Calculated properties

Formula	Symmetry	Functional	Remark	Enthalpy of mixing ΔH_mix with respect to pure Fd3̄m germanium and Fd3̄m silicon [meV/atom]
zinc-blende SiGe	F-43m	WC	doubtful: it includes the strain energy of another functional's geometry	17.84